Si(100)-(2×1), with one H on each dimer atom, etch step (*Si)2(*SiH)SiF + HF(g) + H2O(g) → (*Si)(*SiH)SiF2 + *SiH + H2O(g) (HF breaking the Si-Si back bond, with H2O as the proton's relay; biaxially strained by +2%), 1.23 nm² cell by r2SCAN+rVV10 → zero-point correction to the co-adsorption energy of both molecules before reaction 0.17 eV, zero-point correction to the reaction energy (from the separated reactants to the separated products) 0.03 eV
hydroxylated HfO₂(1̄11) in the monoclinic phase, with terminal OH at 2.3 per nm², bridging OH at 2.3 per nm² and H₂O at 2.3 per nm², etch step *Hf + *OH + HF(g) + NH3(g) → *Hf-F + H2O(g) + NH3(g) (HF turning OH into H2O, with NH3 as the proton's relay), A = 1.31 nm² per surface cell by r2SCAN+rVV10 → zero-point correction to the co-adsorption energy of both molecules before reaction 0.19 eV, zero-point correction to the reaction energy (from the separated reactants to the separated products) -0.02 eV